Computed values

LaRhAgGa$_2$ intermetallic in P4/nmm, no. 129
functional: r2SCAN
width of hyperbolic range: 0.00 eV
mean interband ε2 from 800 to 2500 nm: 39

Sc$_2$Cu$_2$Zn$_{15}$ intermetallic in R-3m, no. 166
functional: r2SCAN
width of hyperbolic range: 0.00 eV
mean interband ε2 from 800 to 2500 nm: 47

Ba$_2$Pd$_3$Ga$_2$ intermetallic in C2/m, no. 12
functional: r2SCAN
width of hyperbolic range: 0.00 eV
mean interband ε2 from 800 to 2500 nm: 32

ScZr$_{12}$Zn$_3$ intermetallic in P4/mmm, no. 123
functional: r2SCAN
width of hyperbolic range: 0.00 eV
mean interband ε2 from 800 to 2500 nm: 59

dysprosium nickel arsenide DyNi4As2 in P42/mnm
functional: r2SCAN
width of hyperbolic range: 0.00 eV
mean interband ε2 from 800 to 2500 nm: 40

Ta$_2$PtAl intermetallic in Immm, no. 71
functional: r2SCAN
width of hyperbolic range: 0.00 eV
mean interband ε2 from 800 to 2500 nm: 40

magnesium aluminum silicide Mg$_{14}$AlSi in Amm2, no. 38
functional: r2SCAN
width of hyperbolic range: 0.00 eV
mean interband ε2 from 800 to 2500 nm: 90

Ca3Ni4Ga7 in C2/m
functional: r2SCAN
width of hyperbolic range: 0.00 eV
mean interband ε2 from 800 to 2500 nm: 48